Compound, Symmetry, System, Functional, Volume [Å³ per atom]
AlIn2GaO6, R3, -4.5% biaxial strain in the (0001) plane, PBE+D3(BJ), 10.5
La3YO6, P3m1, +1% biaxial strain in the (0001) plane, PET-MAD-S 1.6 (machine-learned potential), 15.8